Formula	Symmetry	System	Functional	Remark	Result
ScAl3	Pm-3m, cubic	N–vacancy defect pair (N_i–Vac_Sc)	DFT-r2SCAN	not checked against measurements	relative formation energy of N (most stable site = 0) under extreme Al-rich conditions, at which a native defect forms at no energy cost 0.00 eV; relative formation energy of N (most stable site = 0) under extreme Sc-rich conditions, at which a native defect forms at no energy cost 2.36 eV; E_f − E_f,min for N sites at mid-range chemical potentials 1.06 eV
PtAl2	Fm-3m	off-center N on Pt's site	RPBE	not checked against measurements; a lower pair with a displaced host atom isn't counted	relative formation energy of N (most stable site = 0) under extreme Pt-rich conditions, at which a native defect forms at no energy cost 0.37 eV
Ti5Si3	P63/mcm, hexagonal	N–vacancy defect pair (N_i–Vac_Ti), vacancy on the 6g Ti site, in a hole beside the vacant site	RPBE	not checked against measurements; a lower pair with a displaced host atom isn't counted; probably only metastable against splitting into two defects	relative formation energy of N (most stable site = 0) under extreme Ti-rich conditions, at which a native defect forms at no energy cost 4.07 eV; relative formation energy of N (most stable site = 0) under extreme Si-rich conditions, at which a native defect forms at no energy cost 2.65 eV; E_f − E_f,min for N sites at mid-range chemical potentials 3.36 eV
Al2Cu	I4/mcm, tetragonal	N–vacancy defect pair (N_i–Vac_Al)	DFT-PBEsol	not checked against measurements	relative formation energy of N (most stable site = 0) under extreme Cu-rich conditions, at which a native defect forms at no energy cost 0.94 eV; relative formation energy of N (most stable site = 0) under extreme Al-rich conditions, at which a native defect forms at no energy cost 1.38 eV; E_f − E_f,min for N sites at mid-range chemical potentials 1.16 eV
MoAl5	R-3c, rhombohedral	N–vacancy defect pair (N_i–Vac_Al), vacancy on the 12c Al site, in a hole beside the vacant site	DFT-r2SCAN	not checked against measurements; probably only metastable against splitting into two defects	relative formation energy of N (most stable site = 0) under extreme Al-rich conditions, at which a native defect forms at no energy cost 1.62 eV; relative formation energy of N (most stable site = 0) under extreme Mo-rich conditions, at which a native defect forms at no energy cost 1.08 eV; E_f − E_f,min for N sites at mid-range chemical potentials 1.35 eV